* Sn2La2O7 pyrochlore, 119Sn Mössbauer spectrum: r2SCAN meta-GGA isomer shift against CaSnO3 or SnO2 (Sn) 0.13 mm/s, quadrupole splitting (Sn) -0.45 mm/s, field gradient Vzz (Sn) 5.39 ×10²¹ V/m², field gradient's asymmetry (Sn) 0.00
* ZrCoSn (P-62m), 119Sn Mössbauer spectrum: r2SCAN meta-GGA isomer shift against CaSnO3 or SnO2 (Sn) 1.51 mm/s, quadrupole splitting (Sn) 0.37 mm/s, field gradient Vzz (Sn) -4.45 ×10²¹ V/m², field gradient's asymmetry (Sn) 0.10
* SnSc4AsSe2 (P2/m), 119Sn Mössbauer spectrum: r2SCAN meta-GGA isomer shift against CaSnO3 or SnO2 (Sn) 1.95 mm/s, quadrupole splitting (Sn) -0.30 mm/s, field gradient Vzz (Sn) 3.63 ×10²¹ V/m², field gradient's asymmetry (Sn) 0.15
* SnGa6Zn (P4/mmm), 119Sn Mössbauer spectrum: r2SCAN meta-GGA isomer shift against CaSnO3 or SnO2 (Sn) 2.68 mm/s, quadrupole splitting (Sn) -0.33 mm/s, field gradient Vzz (Sn) 4.02 ×10²¹ V/m², field gradient's asymmetry (Sn) 0.00
* ordered Nb2Sn0.5Si0.5C (P-6m2), 119Sn Mössbauer spectrum: r2SCAN meta-GGA isomer shift against CaSnO3 or SnO2 (Sn) 1.97 mm/s, quadrupole splitting (Sn) 2.09 mm/s, field gradient Vzz (Sn) -25.2 ×10²¹ V/m², field gradient's asymmetry (Sn) 0.00
* SnPd4SrAs2 (P4/mmm), 119Sn Mössbauer spectrum: r2SCAN meta-GGA isomer shift against CaSnO3 or SnO2 (Sn) 1.71 mm/s, quadrupole splitting (Sn) -0.21 mm/s, field gradient Vzz (Sn) 2.58 ×10²¹ V/m², field gradient's asymmetry (Sn) 0.00
* SnHfCu2 (P63/mmc), 119Sn Mössbauer spectrum: r2SCAN meta-GGA isomer shift against CaSnO3 or SnO2 (Sn) 1.35 mm/s, quadrupole splitting (Sn) 0.28 mm/s, field gradient Vzz (Sn) -3.39 ×10²¹ V/m², field gradient's asymmetry (Sn) 0.00
* Zr2Ni2Sn (Cmmm), 119Sn Mössbauer spectrum: r2SCAN meta-GGA isomer shift against CaSnO3 or SnO2 (Sn) 1.69 mm/s, quadrupole splitting (Sn) 1.43 mm/s, field gradient Vzz (Sn) -15.2 ×10²¹ V/m², field gradient's asymmetry (Sn) 0.92
* SnMoTi2 (P4/mmm), 119Sn Mössbauer spectrum: r2SCAN meta-GGA isomer shift against CaSnO3 or SnO2 (Sn) 1.64 mm/s, quadrupole splitting (Sn) 0.71 mm/s, field gradient Vzz (Sn) -8.53 ×10²¹ V/m², field gradient's asymmetry (Sn) 0.00
* Ir2SnS5 (P2/m), 119Sn Mössbauer spectrum: r²SCAN+rVV10 isomer shift against CaSnO3 or SnO2 (Sn) 1.69 mm/s, quadrupole splitting (Sn) 1.54 mm/s, field gradient Vzz (Sn) -17.5 ×10²¹ V/m², field gradient's asymmetry (Sn) 0.61
* C2H12Cl6N6Sn (C2/c), 119Sn Mössbauer spectrum: r²SCAN+rVV10 isomer shift against CaSnO3 or SnO2 (Sn) 0.65 mm/s, quadrupole splitting (Sn) -0.04 mm/s, field gradient Vzz (Sn) 0.42 ×10²¹ V/m², field gradient's asymmetry (Sn) 0.64
* SnIn3La12 (P4/mmm), 119Sn Mössbauer spectrum: r2SCAN meta-GGA isomer shift against CaSnO3 or SnO2 (Sn) 1.78 mm/s, quadrupole splitting (Sn) -0.01 mm/s, field gradient Vzz (Sn) 0.067 ×10²¹ V/m², field gradient's asymmetry (Sn) 0.00
* SnTe2 (Ibam), 119Sn Mössbauer spectrum: r²SCAN+rVV10 isomer shift against CaSnO3 or SnO2 (Sn) 1.87 mm/s, quadrupole splitting (Sn) -0.16 mm/s, field gradient Vzz (Sn) 1.97 ×10²¹ V/m², field gradient's asymmetry (Sn) 0.23
* ordered CaPd2Sn0.5Ge1.5 (P-4m2), 119Sn Mössbauer spectrum: r2SCAN meta-GGA isomer shift against CaSnO3 or SnO2 (Sn) 1.83 mm/s, quadrupole splitting (Sn) 1.35 mm/s, field gradient Vzz (Sn) -16.3 ×10²¹ V/m², field gradient's asymmetry (Sn) 0.00
* VSnSrO5 (C2/c), 119Sn Mössbauer spectrum: r2SCAN meta-GGA isomer shift against CaSnO3 or SnO2 (Sn) 0.19 mm/s, quadrupole splitting (Sn) 1.36 mm/s, field gradient Vzz (Sn) -16.3 ×10²¹ V/m², field gradient's asymmetry (Sn) 0.24
* Sc2Rh4GaSn (R-3m), 119Sn Mössbauer spectrum: r2SCAN meta-GGA isomer shift against CaSnO3 or SnO2 (Sn) 1.34 mm/s, quadrupole splitting (Sn) -0.10 mm/s, field gradient Vzz (Sn) 1.18 ×10²¹ V/m², field gradient's asymmetry (Sn) 0.00
* SnGaIn4 (C2/m), 119Sn Mössbauer spectrum: r2SCAN meta-GGA isomer shift against CaSnO3 or SnO2 (Sn) 2.63 mm/s, quadrupole splitting (Sn) -0.07 mm/s, field gradient Vzz (Sn) 0.76 ×10²¹ V/m², field gradient's asymmetry (Sn) 0.51
* SnPtSe4 (P2/m), 119Sn Mössbauer spectrum: r²SCAN+rVV10 isomer shift against CaSnO3 or SnO2 (Sn) 1.55 mm/s, quadrupole splitting (Sn) 0.42 mm/s, field gradient Vzz (Sn) -4.90 ×10²¹ V/m², field gradient's asymmetry (Sn) 0.52
* Ca5Sn2Te2 (Cmce), 119Sn Mössbauer spectrum: r²SCAN+rVV10 isomer shift against CaSnO3 or SnO2 (Sn) 1.82 mm/s, quadrupole splitting (Sn) -1.88 mm/s, field gradient Vzz (Sn) 22.7 ×10²¹ V/m², field gradient's asymmetry (Sn) 0.07
* Cs2CaSnCl6 (Fm-3m), 119Sn Mössbauer spectrum: r²SCAN+rVV10 isomer shift against CaSnO3 or SnO2 (Sn) 4.43 mm/s, quadrupole splitting (Sn) 0.00 mm/s
* InSnSe3 (P-1), 119Sn Mössbauer spectrum: r²SCAN+rVV10 isomer shift against CaSnO3 or SnO2 (Sn) 2.41 mm/s, quadrupole splitting (Sn) -0.51 mm/s, field gradient Vzz (Sn) 5.74 ×10²¹ V/m², field gradient's asymmetry (Sn) 0.69
* ordered LaSn0.5Si0.5 (Amm2), 119Sn Mössbauer spectrum: r2SCAN meta-GGA isomer shift against CaSnO3 or SnO2 (Sn) 1.97 mm/s, quadrupole splitting (Sn) 1.38 mm/s, field gradient Vzz (Sn) -16.1 ×10²¹ V/m², field gradient's asymmetry (Sn) 0.46
* SnCa2SbN (P4/mmm), 119Sn Mössbauer spectrum: r2SCAN meta-GGA isomer shift against CaSnO3 or SnO2 (Sn) 2.60 mm/s, quadrupole splitting (Sn) 0.44 mm/s, field gradient Vzz (Sn) -5.29 ×10²¹ V/m², field gradient's asymmetry (Sn) 0.00
* SnLaF7 (P21/c), 119Sn Mössbauer spectrum: r2SCAN meta-GGA isomer shift against CaSnO3 or SnO2 (Sn) -0.36 mm/s, quadrupole splitting (Sn) 0.09 mm/s, field gradient Vzz (Sn) -1.01 ×10²¹ V/m², field gradient's asymmetry (Sn) 0.35